Computed values

Ge3(BO3)N3 [P6_3/m], species: N2 | r2SCAN | reaction energy for N2 evolution 0.57 eV per molecule | first-step weight loss due to N2 release 8.8 %